Calculated properties

| Formula | Symmetry | Case | Functional | Mean atomic volume [Å3/atom] |
|---|---|---|---|---|
| Co5DyFe5V2 | Imm2 | - | DFT-PBE | 13 |
| Cl6KNb | F-43m | under biaxial strain of +1.6% in the (001) plane | DFT (LDA) | 27 |